Formula  Space group  Theory  Density of electronic states g(E) within roughly 0.4 eV on either side of the Fermi level [states/eV per atom]
Hf3Ru3Ge2Si  No. 189  MVS  0.390